{"formula": "reaction HfCp2(NH)Cl2* → HfCp2Cl2* + NH* on Hf/N-terminated HfN(100)", "xc": "RPBE//rev-vdW-DF2", "remark": "this method puts whole depositions too far uphill", "reaction energy (each species adsorbed separately) [eV]": 0.63}
{"formula": "a Si dangling bond (backed by three C) near the interface of SiO2 on the polar faces of 4H-SiC", "case": "0.8 Å into the 4H-SiC from interface 1, the Si face, (0001), of 4H-SiC against SiO2, total charge 0, reaction: Si-F → bare Si + F in a nearby bond", "xc": "r2SCAN + transition-state theory with a kT/h prefactor", "remark": "one path at one site in one model; the bonds that change differ from those named; not checked against measurements", "log10 of the forward rate per second (at 125 °C)": -11.0, "log10 of the forward rate per second (at 400 °C)": -1.0, "log10 of the reverse rate per second (at 125 °C)": 8.9, "log10 of the reverse rate per second (at 400 °C)": 10.8}
{"formula": "CdMg3Te4", "sg": "P-43m", "case": "ruthenium in an interstitial position, ordered phase of the alloy", "xc": "HSE06 hybrid DFT", "distance from the Ru atom to its nearest neighbour, Te (charge +2) [Å]": 2.92, "distance from the Ru atom to its nearest neighbour, Mg (charge 0) [Å]": 2.76, "distance from the Ru atom to its nearest neighbour, Te (charge -1) [Å]": 2.69}
{"formula": "AlN", "case": "chromium substituting for aluminum, charge -1, spin 2, about C3v symmetry, nucleus: Al with 4 N at 1.83 to 1.91 Å, 3.12 Å from the atom with the most spin, mean of 6 alike", "xc": "r2SCAN on HSE06 geometries", "quadrupole coupling eQVzz/h of ²⁷Al [MHz]": -4.85, "net spin on the atom (in its Voronoi cell) [electrons]": 0.021}